formula, system, functional, remark, formation energy relative to 0.75 perovskite CaTiO₃ + 0.25 perovskite NaTaO₃ [meV per formula unit]
"perovskite CaTiO₃:Na,Ta (2 Na_Ca + 2 Ta_Ti per 8 f.u.)", a single unstressed quasi-random cell, GGA-PBEsol, not checked against measurements; the perovskite cell's tilts and polarity may come from its cation order, 36.5